First-principles data

vacant O site in low-density amorphous InGaZnO4 (mass density 5.53 g/cm³), per-site values, averaged / HISS (remark: a learned potential made the glass; not checked against measurements; in r2SCAN it would probably ionise first at most sites; a larger cell would probably lower r2SCAN's barrier at most sites) / lowest single-hop vacancy migration barrier, charge 0: 2.17 eV